Simulation summary

1. a regular O atom near the interface of SiO2 on Si0.75Ge0.25(001) strained to Si, 0.5 Å into the amorphous SiO2 from interface 1, total charge +1, reaction: H in a bond of the channel → H on the interface's O: HISS (remark: one path at one site in one model; the reactants have a lower arrangement; not checked against measurements) Ea,fwd 1.60 eV, reaction energy 0.11 eV
2. vacancy on an O site near the interface of SiO₂ with polar-face 4H-SiC (structure model 3), 0.6 Å into the amorphous SiO2 from interface 2, the C face, (000-1), of 4H-SiC against SiO2, total charge 0, reaction: Si-C + H2O → Si-OH + H-C: HISS (remark: one path at one site in one model; the bonds that change differ from those named; may include a change elsewhere in the stack; not checked against measurements) Ea,fwd 3.14 eV, backward barrier 3.30 eV, reaction energy -0.16 eV
3. Si_db (back-bonded to two Si and one O) in the vicinity of the interface of HfO₂/SiO₂ on a Si(001) substrate (model no. 2), 0.5 Å into the Si from interface 1, the upper (001) face of Si against SiO2, total charge 0, reaction: Si• + HCl → Si-Cl + H: HISS (remark: one path at one site in one model; not checked against measurements) Ea,fwd 0.69 eV, backward barrier 0.65 eV, reaction energy 0.04 eV
4. non-defective Si–O linkage near the a-HfO₂/a-SiO₂ heterointerface (model 2), 0.7 Å into the amorphous SiO2 from interface 1, total charge 0, reaction: Si-O + H2 → Si-H + H-O: r2SCAN (remark: one path at one site in one model; an end point may not be fully relaxed; may include a change elsewhere in the stack; not checked against measurements) Ea,fwd 2.68 eV, backward barrier 0.63 eV, reaction energy 2.05 eV
5. Si dangling bond with mixed back-bonding (two O, one Si) near SiO₂-covered Si(001), model 2, 0.9 Å into the amorphous SiO2 from interface 1, total charge 0, reaction: Si-H + H2S → Si-SH + H2: HSE06 (remark: one path at one site in one model; not checked against measurements) Ea,fwd 1.74 eV, backward barrier 1.35 eV, reaction energy 0.38 eV
6. an O vacancy near the interface of SiO2 on the polar faces of GaN, 1.1 Å into the amorphous SiO2 from interface 2, the N face, (000-1), of GaN against SiO2, total charge 0, reaction: Si-Si + H2O → Si-OH + H-Si: RPBE (remark: one path at one site in one model; an end point may not be fully relaxed; not checked against measurements) Ea,fwd 2.11 eV